First-principles data

a free-standing (0001) film of 4 cation layers cut from hexagonal (P-3m1) La2O3, indexed on a 3.9 × 3.9 × 6.1 Å cell, 2×2 cell, with 5 HF taken up on each face per 53 Å² cell by r²SCAN+rVV10 (remark: not checked against measurements; the film left that phase as it relaxed, and what it became depends on the search; the phase may yet survive in DFT; sensitive to the arrangement of H) → magnitude of the vacuum potential step across the slab 0.01 eV